Relaxed structures from a DFT study of C on As's site at the As core of the Frank partial of vacancy type in GaAs (F-43m)

They can include metastable forms and reference structures, such as a clean host or a free molecule. Learned potentials proposed many of the starting structures, and made any amorphous part.

The defect in the dipole's cell (As307CGa308, charge -1), relaxed in r2SCAN:
616
Lattice="21.3215 -21.2769 -1.8854 20.0624 21.2769 1.9412 0 0 16.0337" pbc="T T T"
Ga 26.32 -11.044 0.027
As 26.307 -8.581 0.038
Ga 28.553 -7.604 0.015
As 33.09 -7.457 0.029
Ga 7.852 -6.65 0.045
As 28.515 -5.194 0.03
Ga 24.016 -4.537 0.044
As 7.897 -4.185 0.034
Ga 30.56 -3.871 0.044
Ga 10.263 -3.652 -0.04
Ga 3.348 -2.957 0.033
As 24.103 -2.101 0.041
Ga 29.546 -1.688 0.042
Ga 26.368 -1.217 0.027
As 3.493 -0.472 0.046
As 19.115 -18.329 0.094
Ga 21.506 -17.568 0.096
As 21.601 -15.105 0.077
Ga 23.967 -14.334 0.063
Ga 16.953 -14.09 0.081
As 23.991 -11.868 0.054
As 17.008 -11.624 0.073
Ga 19.357 -10.937 0.068
Ga 12.429 -10.4 0.079
As 19.385 -8.485 0.063
As 12.445 -7.945 0.089
Ga 21.711 -7.746 0.055
Ga 14.814 -7.384 0.059
Ga 35.281 -6.25 0.053
As 21.712 -5.299 0.053
As 14.846 -4.951 0.058
Ga 17.191 -4.314 0.064
As 35.283 -3.72 0.055
Ga 37.64 -2.838 0.059
As 17.242 -1.893 0.082
Ga 19.559 -1.156 0.064
Ga 12.634 -0.698 0.073
As 37.712 -0.34 0.052
As 12.653 1.642 0.87
Ga 9.594 7.62 1.716
As 14.065 7.732 1.824
As 7.455 6.184 1.915
As 9.557 10.071 1.879
As 16.307 11.037 1.942
Ga 11.728 11.317 1.887
Ga 27.527 -14.3 2.016
As 27.507 -11.792 2.04
Ga 29.716 -10.611 2.022
As 29.775 -8.145 2.041
Ga 25.167 -7.765 2.045
Ga 31.913 -6.786 2.039
As 25.157 -5.311 2.047
Ga 27.416 -4.377 2.035
As 31.898 -4.269 2.045
As 4.491 -3.844 2.037
Ga 6.876 -3.191 2.048
As 27.729 -1.945 2.04
Ga 22.993 -1.239 2.049
As 7.146 -0.693 2.048
As 34.068 -0.291 2.045
Ga 4.807 0.32 2.025
Ga 31.875 1.004 2.034
As 22.981 1.188 2.044
As 16.223 1.369 2.046
Ga 25.289 1.963 2.034
Ga 18.508 2.12 2.05
As 5 2.821 2.006
As 32.157 3.488 2.025
Ga 7.425 3.602 2.012
Ga 34.543 4.043 2.027
As 25.29 4.369 2.023
As 18.504 4.544 2.032
Ga 27.638 4.933 2.022
Ga 20.796 5.318 2.02
As 34.656 6.53 2.016
As 27.717 7.366 2.007
As 20.802 7.755 1.974
Ga 30.097 7.869 2.01
Ga 23.123 8.482 1.99
Ga 16.317 8.581 1.964
As 30.122 10.325 2.001
As 23.173 10.924 1.983
Ga 25.513 11.599 1.99
Ga 18.6 11.871 1.968
As 25.55 14.046 1.98
As 18.635 14.332 1.958
Ga 20.97 15.108 1.97
As 21.041 17.57 1.962
As 22.697 -18.395 2.103
Ga 17.945 -17.478 2.098
As 25.163 -15.139 2.064
As 18.075 -14.998 2.085
Ga 20.441 -14.266 2.083
As 20.493 -11.801 2.072
As 13.549 -11.328 2.073
Ga 22.836 -11.04 2.06
Ga 15.903 -10.707 2.076
As 22.853 -8.579 2.058
As 15.926 -8.256 2.075
As 8.954 -7.568 2.057
Ga 18.274 -7.609 2.068
Ga 11.304 -6.966 2.064
As 18.294 -5.17 2.07
As 11.318 -4.481 2.067
Ga 20.611 -4.443 2.059
Ga 13.725 -4.113 2.062
Ga 34.059 -2.924 2.052
As 20.685 -2.005 2.059
As 13.699 -1.71 2.067
Ga 16.074 -1.033 2.055
Ga 38.953 0.468 2.055
Ga 13.96 5.345 2.093
As 11.537 4.774 2.434
As 12.704 1.564 3.373
As 10.843 6.925 3.662
Ga 12.913 8.295 3.863
As 12.905 10.73 3.927
Ga 15.143 11.781 3.948
As 15.153 14.263 3.948
Ga 26.308 -11.047 4.05
As 12.448 -7.931 4.046
Ga 28.532 -7.575 4.04
As 28.504 -5.176 4.047
Ga 3.348 -2.954 4.032
As 17.23 -1.872 4.049
Ga 29.551 -1.695 4.026
Ga 26.365 -1.221 4.049
Ga 19.551 -1.149 4.049
As 3.498 -0.469 4.005
Ga 1.163 0.409 4
As 30.534 0.509 4.043
Ga 35.36 0.528 4.041
As 26.391 1.16 4.049
Ga 21.844 2.033 4.044
Ga 15.033 2.174 3.993
As 35.622 3.061 4.036
Ga 3.775 3.661 3.993
As 28.73 4.125 4.046
As 21.895 4.466 4.031
Ga 31.12 4.488 4.041
Ga 24.204 5.201 4.041
Ga 17.411 5.372 4.042
As 31.208 6.946 4.021
Ga 33.575 7.489 4.023
As 24.25 7.63 3.997
As 17.432 7.801 3.989
Ga 26.594 8.279 3.987
Ga 19.724 8.595 4.001
As 26.634 10.712 3.989
As 19.743 11.044 3.979
Ga 29.009 11.25 4.002
Ga 22.065 11.799 3.987
As 22.112 14.255 3.977
Ga 24.462 14.963 3.987
Ga 17.467 15.14 3.959
As 17.503 17.611 3.953
Ga 19.87 18.41 3.961
As 19.97 20.888 3.952
As 19.118 -18.33 4.105
Ga 21.51 -17.571 4.109
As 21.608 -15.107 4.088
Ga 23.977 -14.338 4.079
Ga 16.953 -14.095 4.086
As 23.985 -11.872 4.068
As 17.01 -11.629 4.078
Ga 19.359 -10.938 4.077
Ga 12.435 -10.386 4.062
As 26.301 -8.582 4.052
As 19.386 -8.485 4.073
Ga 21.713 -7.748 4.063
As 33.086 -7.459 4.052
Ga 14.812 -7.359 4.082
Ga 7.855 -6.641 4.065
Ga 35.283 -6.257 4.064
As 21.713 -5.3 4.063
As 14.835 -4.918 4.09
Ga 24.017 -4.539 4.053
Ga 17.183 -4.296 4.067
As 7.897 -4.17 4.072
Ga 30.566 -3.88 4.052
As 35.283 -3.725 4.055
Ga 37.639 -2.838 4.068
As 24.099 -2.103 4.056
Ga 12.684 -0.755 4.103
As 37.711 -0.34 4.058
Ga 8.242 0.122 4.147
As 19.541 1.28 4.081
As 8.558 2.623 4.054
As 15.136 4.562 4.058
Ga 10.262 -3.637 4.173
Ga 11.006 3.229 4.231
As 10.343 -1.215 4.807
Ga 28.608 1.834 4.802
Ga 9.593 7.339 5.802
As 9.616 9.891 5.848
As 7.378 6.153 5.915
As 13.983 7.558 5.947
Ga 11.705 11.317 5.935
Ga 29.745 -10.665 5.982
As 29.787 -8.184 6.019
As 4.466 -3.845 6.045
As 27.743 -1.939 6.047
Ga 4.665 0.347 6.033
Ga 31.935 0.884 6.043
As 22.928 1.181 6.048
Ga 25.21 1.924 6.04
As 4.96 2.827 6.006
As 32.154 3.425 6.033
Ga 7.384 3.61 6.031
Ga 34.529 4.034 6.038
As 25.326 4.353 6.03
Ga 27.659 5.068 6.027
Ga 20.794 5.305 6.041
As 34.655 6.522 6.029
As 27.697 7.466 6.015
As 20.848 7.746 6.003
Ga 30.096 7.889 6.018
Ga 16.243 8.528 5.985
Ga 23.157 8.487 6.008
As 30.129 10.342 6.01
As 23.183 10.928 5.994
As 16.282 10.993 5.967
Ga 25.525 11.587 6.001
Ga 18.588 11.85 5.98
As 25.558 14.04 5.994
As 18.625 14.316 5.968
Ga 20.964 15.102 5.977
As 21.039 17.566 5.967
As 22.702 -18.395 6.12
Ga 17.945 -17.476 6.106
As 25.17 -15.141 6.09
As 18.075 -14.996 6.093
Ga 20.442 -14.266 6.091
Ga 27.541 -14.311 6.076
As 20.493 -11.801 6.081
As 27.515 -11.803 6.051
As 13.54 -11.305 6.079
Ga 22.834 -11.039 6.075
Ga 15.902 -10.717 6.08
As 22.852 -8.578 6.068
As 15.926 -8.27 6.075
Ga 25.166 -7.764 6.059
As 8.972 -7.573 6.066
Ga 18.269 -7.604 6.074
Ga 11.355 -7.085 6.077
Ga 31.913 -6.798 6.062
As 25.157 -5.309 6.058
As 18.283 -5.164 6.074
As 11.406 -4.655 6.08
Ga 20.602 -4.445 6.065
Ga 27.413 -4.369 6.053
As 31.9 -4.274 6.058
Ga 13.736 -3.984 6.089
Ga 6.831 -3.161 6.067
Ga 34.074 -2.945 6.062
As 20.649 -2.009 6.065
As 13.844 -1.534 6.116
Ga 22.964 -1.246 6.055
Ga 16.193 -0.998 6.075
As 6.923 -0.631 6.086
As 34.127 -0.324 6.053
Ga 38.962 0.465 6.064
As 16.031 1.404 6.112
Ga 18.371 2.133 6.07
As 18.492 4.554 6.064
Ga 13.892 5.114 6.071
As 12.112 3.45 6.37
As 10.378 -1.177 7.336
Ga 28.607 1.838 7.275
As 10.736 6.868 7.864
Ga 28.553 -7.609 8.039
As 28.516 -5.198 8.044
As 7.912 -4.167 8.05
Ga 10.273 -3.606 7.981
Ga 26.362 -1.215 8.041
Ga 8.33 0.223 7.965
Ga 1.163 0.409 8.04
As 30.531 0.513 8.041
As 26.39 1.166 8.034
As 19.548 1.278 8.049
As 35.624 3.06 8.041
Ga 3.784 3.66 8.016
As 28.729 4.133 8.014
As 21.901 4.465 8.047
Ga 31.12 4.49 8.021
Ga 24.208 5.201 8.02
As 31.208 6.948 8.02
Ga 33.571 7.505 8.026
As 24.25 7.63 8.025
As 17.435 7.796 7.989
Ga 12.855 8.217 7.994
Ga 26.594 8.277 8.04
Ga 19.726 8.593 7.999
As 12.888 10.678 7.95
As 26.633 10.71 8.017
As 19.743 11.041 7.988
Ga 29.006 11.249 8.014
Ga 15.122 11.764 7.973
Ga 22.064 11.798 7.995
As 15.146 14.254 7.96
As 22.107 14.253 7.985
Ga 24.455 14.962 7.991
Ga 17.462 15.137 7.97
As 17.504 17.611 7.96
Ga 19.876 18.412 7.97
As 19.995 20.892 7.96
As 19.116 -18.328 8.113
Ga 21.507 -17.567 8.118
As 21.606 -15.104 8.098
Ga 23.974 -14.334 8.094
Ga 16.955 -14.089 8.096
As 23.993 -11.869 8.077
As 17.009 -11.623 8.088
Ga 26.322 -11.047 8.068
Ga 19.357 -10.935 8.083
Ga 12.43 -10.395 8.095
As 26.307 -8.584 8.06
As 19.383 -8.482 8.078
As 12.447 -7.939 8.105
Ga 21.71 -7.744 8.072
As 33.091 -7.479 8.074
Ga 14.813 -7.372 8.071
Ga 7.859 -6.637 8.062
Ga 35.279 -6.261 8.081
As 21.709 -5.297 8.069
As 14.841 -4.937 8.067
Ga 24.012 -4.536 8.059
Ga 17.184 -4.293 8.082
Ga 30.559 -3.87 8.053
As 35.283 -3.727 8.074
Ga 3.349 -2.95 8.05
Ga 37.639 -2.842 8.078
As 24.097 -2.1 8.055
As 17.226 -1.869 8.106
Ga 29.543 -1.688 8.051
Ga 19.548 -1.151 8.082
Ga 12.698 -0.57 8.097
As 3.498 -0.465 8.063
As 37.712 -0.342 8.07
Ga 35.362 0.528 8.064
Ga 21.848 2.032 8.055
As 8.598 2.823 8.052
As 15.101 4.555 8.117
Ga 17.379 5.369 8.079
Ga 14.939 2.155 8.227
Ga 10.757 4.362 8.191
As 12.593 1.748 8.899
Ga 9.564 7.574 9.866
As 9.557 10.031 9.92
Ga 27.414 -4.375 10.046
As 27.727 -1.942 10.047
As 7.171 -0.655 10.039
Ga 4.815 0.323 10.042
Ga 31.876 1.006 10.049
Ga 25.287 1.963 10.05
As 4.987 2.823 10.035
As 32.157 3.489 10.04
Ga 34.544 4.044 10.042
As 25.29 4.37 10.043
Ga 27.637 4.934 10.039
As 7.422 6.187 9.984
As 34.657 6.531 10.031
As 27.718 7.367 10.025
As 20.804 7.757 10.034
Ga 30.098 7.869 10.027
Ga 23.126 8.485 10.026
Ga 16.322 8.575 9.997
As 30.124 10.326 10.018
As 23.177 10.928 10.005
As 16.301 11.029 9.986
Ga 11.729 11.288 9.982
Ga 25.517 11.606 10.009
Ga 18.597 11.869 9.988
As 25.557 14.055 9.998
As 18.634 14.329 9.978
Ga 20.97 15.109 9.987
As 21.042 17.571 9.979
As 22.699 -18.396 10.126
Ga 17.945 -17.477 10.114
As 25.163 -15.144 10.101
As 18.073 -14.997 10.101
Ga 20.439 -14.266 10.1
Ga 27.529 -14.306 10.093
As 20.491 -11.8 10.088
As 27.516 -11.796 10.077
As 13.551 -11.327 10.088
Ga 22.833 -11.038 10.08
Ga 15.903 -10.704 10.09
Ga 29.737 -10.623 10.081
As 22.851 -8.578 10.074
As 15.924 -8.251 10.087
As 29.779 -8.151 10.057
Ga 25.165 -7.763 10.063
As 8.957 -7.567 10.071
Ga 18.272 -7.605 10.083
Ga 11.305 -6.958 10.079
Ga 31.903 -6.767 10.06
As 25.156 -5.309 10.061
As 18.291 -5.165 10.083
As 11.322 -4.474 10.08
Ga 20.608 -4.439 10.076
As 31.893 -4.253 10.057
Ga 13.73 -4.099 10.077
As 4.499 -3.835 10.051
Ga 6.887 -3.165 10.051
Ga 34.058 -2.918 10.067
As 20.679 -2.002 10.076
As 13.698 -1.705 10.079
Ga 22.989 -1.238 10.064
Ga 16.065 -1.021 10.105
As 34.068 -0.288 10.06
Ga 38.954 0.468 10.071
As 22.978 1.19 10.059
As 16.231 1.378 10.127
Ga 18.508 2.119 10.077
Ga 7.403 3.611 10.052
As 18.508 4.544 10.073
Ga 13.988 5.3 10.145
Ga 20.797 5.319 10.051
As 14.069 7.697 10.052
As 11.586 4.73 10.58
As 12.757 1.504 11.434
As 10.95 6.907 11.746
Ga 28.53 -7.57 12.049
Ga 3.343 -2.962 12.046
Ga 29.546 -1.687 12.038
As 3.496 -0.476 12.017
Ga 1.164 0.409 12.015
Ga 3.779 3.655 12.028
As 31.211 6.946 12.037
Ga 33.577 7.49 12.038
As 24.256 7.629 12.023
Ga 26.598 8.28 12.007
Ga 19.66 8.588 12.043
As 12.933 10.657 11.994
As 26.636 10.713 12.006
As 19.732 11.037 11.999
Ga 29.011 11.251 12.018
Ga 15.129 11.774 12.004
Ga 22.056 11.796 12.005
As 15.153 14.258 11.97
As 22.111 14.254 11.993
Ga 24.463 14.968 12.003
Ga 17.463 15.136 11.982
As 17.503 17.608 11.97
Ga 19.868 18.408 11.979
As 19.97 20.887 11.969
As 19.116 -18.329 12.123
Ga 21.508 -17.572 12.128
As 21.6 -15.108 12.106
Ga 23.965 -14.338 12.099
Ga 16.951 -14.094 12.102
As 23.982 -11.871 12.086
As 17.008 -11.627 12.093
Ga 26.306 -11.044 12.072
Ga 19.356 -10.937 12.092
Ga 12.436 -10.388 12.076
As 26.299 -8.579 12.069
As 19.385 -8.485 12.086
As 12.448 -7.934 12.058
Ga 21.712 -7.746 12.079
Ga 14.813 -7.363 12.098
As 33.083 -7.428 12.062
Ga 7.851 -6.645 12.075
Ga 35.282 -6.24 12.077
As 21.713 -5.299 12.077
As 28.502 -5.171 12.057
As 14.837 -4.926 12.103
Ga 24.018 -4.537 12.068
Ga 17.185 -4.305 12.089
As 7.895 -4.176 12.075
Ga 30.56 -3.869 12.062
As 35.283 -3.712 12.07
Ga 37.64 -2.833 12.083
As 24.102 -2.102 12.07
As 17.234 -1.883 12.079
Ga 26.369 -1.221 12.064
Ga 19.552 -1.149 12.073
Ga 12.696 -0.788 12.142
As 37.712 -0.336 12.073
As 30.535 0.513 12.059
Ga 35.361 0.531 12.057
As 26.393 1.16 12.063
As 19.55 1.28 12.105
Ga 21.851 2.031 12.066
Ga 15.016 2.209 12.068
As 8.601 2.595 12.062
As 35.622 3.063 12.052
As 28.732 4.126 12.062
As 21.896 4.464 12.058
Ga 31.121 4.489 12.057
Ga 24.205 5.2 12.063
Ga 17.37 5.379 12.063
As 17.351 7.805 12.066
Ga 10.261 -3.648 12.186
Ga 8.238 0.115 12.165
As 15.08 4.607 12.178
Ga 13.119 8.195 12.273
Ga 11.095 3.069 12.357
As 10.341 -1.233 12.825
Ga 28.609 1.836 12.818
Ga 9.704 7.233 13.89
As 9.661 9.871 13.877
Ga 11.704 11.355 13.949
Ga 29.759 -10.647 13.961
As 29.783 -8.166 14.029
Ga 4.656 0.335 14.048
As 4.991 2.811 14.028
As 32.154 3.425 14.05
Ga 7.441 3.577 14.03
As 25.332 4.35 14.048
Ga 27.663 5.068 14.044
As 7.427 6.116 13.959
As 34.654 6.523 14.046
As 27.703 7.465 14.031
C 14.017 7.627 13.985
As 20.83 7.741 14.019
Ga 30.101 7.888 14.035
Ga 15.889 8.384 14.001
Ga 23.143 8.484 14.023
As 30.13 10.341 14.026
As 16.253 10.905 13.987
As 23.176 10.924 14.01
Ga 25.52 11.583 14.016
Ga 18.543 11.809 13.995
As 25.554 14.036 14.009
As 18.611 14.288 13.985
Ga 20.949 15.087 13.992
As 21.034 17.556 13.982
As 22.707 -18.396 14.135
Ga 17.942 -17.476 14.123
As 25.167 -15.145 14.099
As 18.07 -14.996 14.11
Ga 20.435 -14.265 14.107
Ga 27.54 -14.324 14.07
As 20.489 -11.8 14.097
As 27.527 -11.807 14.058
As 13.539 -11.307 14.096
Ga 22.83 -11.036 14.089
Ga 15.902 -10.72 14.098
As 22.851 -8.576 14.084
As 15.926 -8.274 14.092
Ga 25.164 -7.759 14.073
As 8.967 -7.577 14.079
Ga 18.271 -7.614 14.092
Ga 11.353 -7.1 14.09
Ga 31.902 -6.767 14.063
As 25.157 -5.305 14.073
As 18.289 -5.176 14.09
As 11.405 -4.675 14.091
Ga 20.606 -4.449 14.083
Ga 27.415 -4.369 14.068
As 31.892 -4.249 14.071
Ga 13.74 -4.018 14.111
As 4.452 -3.862 14.059
Ga 6.818 -3.196 14.072
Ga 34.073 -2.935 14.077
As 20.658 -2.014 14.082
As 27.747 -1.939 14.066
As 13.848 -1.573 14.144
Ga 22.972 -1.249 14.073
Ga 16.194 -1.015 14.104
As 6.897 -0.68 14.076
As 34.129 -0.319 14.07
Ga 38.963 0.466 14.08
Ga 31.935 0.885 14.06
As 22.937 1.178 14.067
As 16.049 1.389 14.131
Ga 25.217 1.921 14.058
Ga 18.385 2.142 14.093
Ga 34.529 4.035 14.055
As 18.47 4.561 14.086
Ga 20.776 5.302 14.06
Ga 13.875 5.606 14.096
As 11.546 4.555 14.224
As 10.327 -1.228 15.35
Ga 28.61 1.838 15.292
Ga 13.029 8.272 15.62
As 10.983 6.951 15.901
As 17.352 7.8 15.95
As 12.948 10.717 15.922
Ga 8.245 0.124 15.989
Ga 3.794 3.655 16.022
As 28.731 4.133 16.031
Ga 31.122 4.49 16.038
Ga 24.209 5.198 16.033
As 31.209 6.948 16.038
Ga 33.572 7.504 16.044
As 24.253 7.627 16.031
Ga 19.66 8.581 15.986
As 26.631 10.706 16.031
As 19.728 11.029 15.999
Ga 29.003 11.246 16.029
Ga 15.139 11.811 15.953
Ga 22.05 11.785 16.008
As 22.096 14.241 16
As 15.161 14.287 15.97
Ga 24.443 14.947 16.006
Ga 17.472 15.151 15.981
As 17.511 17.621 15.975
Ga 19.879 18.416 15.984
As 19.997 20.893 15.976
Ga 1.162 0.409 16.055
As 30.533 0.513 16.058
Ga 35.362 0.528 16.082
As 26.395 1.164 16.054
As 19.558 1.273 16.065
Ga 21.857 2.029 16.072
As 8.577 2.633 16.069
As 35.622 3.06 16.059
As 21.903 4.461 16.056
As 15.015 4.628 16.062
Ga 17.33 5.379 16.095
Ga 26.595 8.274 16.052
Ga 14.973 2.234 16.184
Ga 10.98 3.462 16.296
